At the transition-state theory on rev-vdW-DF2//r2SCAN+rVV10 level, the reaction O-H* + MoO2Cl2 → O-MoO2Cl* + HCl at a full inhibitor layer of ethanol (bound by EtOH + OH* → C2H5O* + H2O; 3.4 per nm²) on amorphous WO3 with 4.1 OH/nm² (model of the native oxide on W) (1.46 nm² cell, gas at 10 Pa) (remark: not checked against measurements; one patch of a glass that a learned potential made; with estimated vibrations) shows a log10 of the net rate per site in s⁻¹ at 250 °C, for this reaction in the absence of competing ones of -4.4, a log10 of the net rate per site in s⁻¹ at 400 °C, for this reaction in the absence of competing ones of -3.4 and a log10 of the net rate per site in s⁻¹ at 550 °C, for this reaction in the absence of competing ones of -2.8.
According to rev-vdW-DF2, the reaction Al(C2H5)3* + TiBr4* → Al(C2H5)3Br* + TiBr3* on Al-terminated γ-TiAl(110) (remark: the saddle is only one stage's, and another may be higher; DFT didn't follow the whole path) has a length of the breaking Ti-Br bond in the transition state of 3.40 Å, an Al-Br bond length in the transition state (forming bond) of 2.77 Å, a ν_imag of the transition state (magnitude, slab frozen) of 47 1/cm, a net atomic Bader charges summed over the adsorbate in the transition state of -1.78 e and a zero-point energy contribution to the forward activation barrier of -0.02 eV.
At the r2SCAN+rVV10 level, the reaction O-H* + (O)2ZrCl2* → (O)3ZrCl* + HCl (later ligand exchange; following O-H* + ZrCl4 → O-ZrCl3* + HCl and then O-H* + O-ZrCl3* → (O)2ZrCl2* + HCl; the grafted Zr is bonded to two O and one OH of the surface) on amorphous SiO2 with 4.1 OH groups per square nanometer (1.45 nm² cell) (remark: this method missed its lab check on barriers; one patch of a glass that a learned potential made) shows a forward reaction barrier, E_a,fwd of 0.97 eV, a reverse reaction barrier relative to the adsorbed product state of 0.28 eV and an effective energy barrier including the desorption step (largest climb from any state to any later state) of 1.32 eV.
According to r²SCAN, an O atom (bonded to 1 In, 1 Ga and 2 Zn; 3.18 Å from the defect) at interstitial H (charge +1; as a hydroxyl; nearest metals Zn at 2.3 Å, Zn at 2.3 Å, Zn at 2.5 Å, In at 2.6 Å and Ga at 2.9 Å) in InGaZnO4 in the amorphous state (remark: such values missed their lab check; a learned potential made the glass) has a ¹⁷O NMR quadrupolar coupling parameter C_Q of 3.03 MHz and an electric-field-gradient (EFG) asymmetry η of 0.77.
According to HSE06 (partly with r2SCAN force constants) + T-matrix and Boltzmann transport, interstitial Ni in AlSb [F-43m] (neutral, 1e20 defects/cm³, 300 K, relaxation-time approximation) (remark: the same calculation in r2SCAN missed its lab check) has an upper cutoff frequency for 50% of the cumulative phonon thermal conductivity of 1.2 THz and a phonon mean free path at 50% cumulative thermal conductivity of 490 nm.
At the GGA-PBEsol level, the (100)-oriented 180° domain wall in tetragonal PbTiO3 (at +2% biaxial strain across the polar axis) (remark: not checked against measurements; a lower form on the path isn't counted) shows a DW energy of 116.5 mJ/m².
At the PBE0-D3(BJ)//ωB97X-D3(BJ) level, the loss of Cl⁻ from Se(CF3)Cl on gas-phase electron attachment to leave neutral Se(CF3) (remark: not checked against measurements) shows a thermochemical threshold at 0 K of -0.89 eV.
At the HSE06 ΔSCF level, a Si atom (bonded to 3 O at 1.64 to 1.65 Å and 1 Si at 2.53 Å; 1.3 Å from the defect's centre; 5.8 Å into the amorphous SiO2 from the interface at the C face (000-1) of 4H-SiC) at an O vacancy (charge 0; 5.4 Å into the amorphous SiO2 from the interface at the Si face (0001) of 4H-SiC) in a stack of nitrided SiO2 on the polar faces of 4H-SiC (remark: atoms' shifts narrowly missed their lab check; one small model of the interface; the frozen core made Si's shifts 12% too large in test molecules; includes this model's interface dipole) shows a Si 2p CLS vs. the mean BE inside defect-free 4H-SiC of 2.09 eV.
At the HSE06 level, Mg_Al in Al7BN8 [#8] (an ordered alloy, on the 4b site with 4 N neighbours at a mean 1.90 Å) (remark: not checked against measurements) shows a highest stable defect charge state of 2 e.
According to rev-vdW-DF2, N2H4 adsorbed on Rh(111) already carrying 4.0 Cl adatoms per square nanometre (1.01 nm² cell) (remark: this method missed its lab check on clean surfaces) has a surface binding energy of the adsorbate, E_b (negative if bound) of -1.63 eV and a ΔE_ads relative to the clean surface (positive = weaker adsorption) of -0.07 eV.
According to r2SCAN+rVV10, a polar o-phase (Pca21) HfO2 (100) film with 6 layers of metal ions and vacuum on both sides (polar axis c, with 4 H2O taken up on each face per 25 Å² cell) (remark: not checked against measurements) has an average net cation charge from Bader analysis in cation layer 1 from the surface, mean of both surfaces of 2.68 e, an average net cation charge from Bader analysis in cation layer 2 from the surface, mean of both surfaces of 2.66 e and an average net cation charge from Bader analysis in cation layer 3 from the surface, mean of both surfaces of 2.66 e.
According to optB88-vdW//rev-vdW-DF2, the surface reaction SiF(CH3)3_ads → SiF(CH3)2_ads + CH3_ads over Ru(0001) (remark: the same calculation in rev-vdW-DF2 missed its lab check) has a forward barrier E_a,fwd, referenced to the adsorbed reactant of 1.09 eV and a TS energy vs. gas-phase reactant of 0.51 eV.
At the r2SCAN-D4//PBE0-D3(BJ) level, the gas-phase reaction Ni(acac)2 + H2 → NiH(acac) + Hacac (acac: acetylacetonato) (remark: not checked against measurements; the saddle lies below the separated products; a ground state's spin is unsure; the program warned about an electronic state; the products need a change of spin; oxidative addition wasn't searched) shows a ΔH^‡ at 298 K for one step, referenced to isolated reactants of 119.7 kJ mol⁻¹.
According to PBE0-D3(BJ)/SMD//B3LYP-D4 with no outer waters and a literature proton hydration energy, [Co(NH2OH)(H2O)5]²⁺(aq) ⇌ [Co(NH2OH)(OH)(H2O)4]⁺(aq) + H⁺(aq) (ligand, in any protonation state: hydroxylamine) (remark: the same calculation in ωB97M-V/SMD missed its lab check; the method's mean absolute error on like measurements is 4.1 log units) has a negative base-10 logarithm of the acid dissociation constant at 25 °C of 6.6.
At the DD-RSH-CAM level, interstitial Fe in bixbyite In2O3 [Ia-3] (remark: a lower state may be missing; less sure for a partly filled d or f shell; the carriers may be the host's own; a charge may not be stable; the host's gap may be too wide; this method missed its lab check) shows a transition level (3+/4+) above E_v of 0.33 eV and a transition level (3+/4+) below E_c of 3.35 eV.
According to rev-vdW-DF2, a single O adatom on clean α-Al2O3(0001) (remark: not checked against measurements) has a ΔE_ads from the free atom (negative = exothermic) of -2.379 eV.
At the B3LYP-D4/C-PCM level, the first transition state in the aqueous cleavage of the Si-Si bond of SiH3-SiH3 (a cluster model of silicon) by F⁻ with NH4⁺ (3 further explicit waters, etchant at 1 mol/L, its parts already together, associative path; at this point: Si-F forms) shows a Si–Si(leaving group) distance of 2.342 Å, a magnitude of the unstable-mode frequency of 99 1/cm, a bond-forming Si–F distance of 2.252 Å and an entering group–reaction centre–leaving group angle of 85 degrees.
At the r²SCAN level, vacancy-assisted silver migration in TiAl3 [#139] (on Al's site, paired with a vacancy of Al) (remark: this method missed its lab check) shows an activation energy of diffusion at a fixed vacancy concentration of 0.91 eV.
At the r2SCAN+rVV10//rev-vdW-DF2 level, TiBr(ads) on TiSi(210) (Si-term., b < c < a) (remark: the same calculation in rev-vdW-DF2 missed its lab check) shows a formation energy, ΔE_form, using solid Ti, HBr gas and H2 gas as references of -1.75 eV.
According to PBE0-D3(BJ)//ωB97X-D3(BJ), the gas-phase dissociative electron attachment e⁻ + RuOF4 → RuOF3⁻ + F (remark: not checked against measurements; a ground state's spin is unsure) has a thermochemical threshold at 0 K of -0.54 eV.
At the BEEF-vdW on rescaled rev-vdW-DF2 geometries level, Al in place of one Ti atom 4.5 Å below the Si-terminated C49-TiSi2(021) surface (axes a < c < b) (remark: the same calculation in rev-vdW-DF2 missed its lab check on pure metals; the real surface would probably be partly covered by its own adatoms; metastable, as a structure with a displaced host atom lies lower) shows an E_sub (Al replacing Ti, solid Al and Ti as references) of 3.40 eV.
At the one-shot HSE06 on r2SCAN+rVV10 orbitals and geometries level, a T-phase (P42/nmc) ZrO2 (110) film with 4 layers of metal ions and vacuum on both sides (indexed on a 3.6 × 3.6 × 5.2 Å cell, with 2 × (O replaced by 2 F) on each face per 26 Å² cell) (remark: not checked against measurements; the film left that phase as it relaxed, and what it became depends on the search; the bare film was held to its symmetry) shows a reaction energy relative to the bare film per O replaced by 2 F, consuming HF and releasing H2O (negative if favorable) of -2.938 eV.
At the optB88-vdW//rev-vdW-DF2 level, PtSi(011) (axes b < a < c), Si-terminated, with an atomic P adlayer (1.58 nm² cell) (remark: not checked against measurements) shows an average formation energy per adsorbate with respect to PH3 and H2 gases, 0.6 adsorbates/nm² of -0.19 eV, an average formation energy per adsorbate with respect to PH3 and H2 gases, 2.5 adsorbates/nm² of -0.49 eV, an average formation energy per adsorbate with respect to PH3 and H2 gases, 5.1 adsorbates/nm² of -0.48 eV, an average formation energy per adsorbate with respect to PH3 and H2 gases, 7.6 adsorbates/nm² of -0.51 eV and an average formation energy per adsorbate with respect to PH3 and H2 gases, 10.1 adsorbates/nm² of -0.46 eV.
At the a collision-limit estimate on PBE0-D3(BJ) level, the gas-phase reaction SnMe3(SiH3) → SnMe3 + SiH3 (remark: not checked against measurements) shows a log10(k∞,max/s⁻¹) at 200 °C of -11.9, a log10(k∞,max/s⁻¹) at 300 °C of -6.7 and a log10(k∞,max/s⁻¹) at 400 °C of -3.0.